DFT results

Q: What does r2SCAN meta-GGA give for interstitial O atom in the vicinity of the a-Al$_2$O$_3$/a-InGa$_3$Zn$_2$O$_8$ interface (0.9 Å into the amorphous InGa3Zn2O8 from interface 2, bonded to 1 Al + 1 Ga + 1 O at charge +2, bonded to 1 Ga + 1 In + 1 Zn at charge -2) (remark: one site in one model; one charge is only metastable; the glass itself may hold the carrier; the same calculation in HSE06 missed its lab check)?
A: The (+1/0) charge transition level above the VBM of amorphous InGa$_3$Zn$_2$O$_8$ is -0.06 eV.

Q: What does TASK give for V_O near the a-HfO$_2$/a-InGa$_3$Zn$_2$O$_8$ interface (a-InGa$_3$Zn$_2$O$_8$ side, 6.3 Å from interface 2, local coordination 3 Ga + 1 Zn) (remark: one site in one model; a nearby site is lower; a lower state of another sort isn't counted; a lower structure may be missing; the same calculation in HSE06 missed its lab check)?
A: The (+2/0) charge transition level above the VBM of amorphous InGa$_3$Zn$_2$O$_8$ is 1.28 eV.